{"compound": "NaIF₆", "space_group": "#148", "method": "r2SCAN0+SOC", "calculated minimum direct band gap [eV]": 6.096}